Crystal, Case, Theory, Remark, Result
"substrate-free ZrO2 film 6 cation layers thick, cut parallel to the (010) plane of the monoclinic P21/c crystal", with 1 adsorbed NH3 per face in a 27 Å² surface unit cell, HSE06 on r²SCAN+rVV10 geometries, not checked against measurements; sensitive to the arrangement of H, "magnitude of the difference between its faces' vacuum levels 0.00 eV; change in ionisation energy from the bare film (from the bulk band edge, mean of both faces) -1.45 eV"
Pca2_1 HfO2 (100) slab in vacuum (6 cation layers), "polar axis [001], NH occupying surface O sites at a coverage of 2 per 25 Å² on each face", HSE06 on r²SCAN+rVV10 geometries, not checked against measurements; sensitive to the arrangement of H, "magnitude of the difference between its faces' vacuum levels 0.00 eV; change in ionisation energy from the bare film (from the bulk band edge, mean of both faces) -2.23 eV"
a free-standing (100) film of 6 cation layers cut from rutile (P42/mnm) TiO2, "2×2 cell, with 3 HCl taken up on each face per 54 Å² cell", LDA on r²SCAN+rVV10 geometries, not checked against measurements; sensitive to the arrangement of H, magnitude of the difference between its faces' vacuum levels 0.06 eV
"substrate-free Hf0.5Zr0.5O2 film 5 cation layers thick, cut parallel to the (-111) plane of the monoclinic P21/c crystal", "Hf/Zr alternating plane by plane, after adsorption of 5 H2O per side per 44 Å² cell", r²SCAN on r²SCAN+rVV10 geometries, not checked against measurements; some molecules are loosely bound and turn easily; sensitive to the arrangement of H, magnitude of the difference between its faces' vacuum levels 0.09 eV
unsupported 4-cation-layer slab model of the rutile (P42/mnm) GeO2 (110) surface, "2×1 slab model with a 36 Å² cross section, 4 H2O added to each of its two faces", r²SCAN+rVV10, not checked against measurements; some molecules are loosely bound and turn easily; sensitive to the arrangement of H, "magnitude of the difference between its faces' vacuum levels 0.01 eV; change in ionisation energy from the bare film (from the bulk band edge, mean of both faces) -2.21 eV"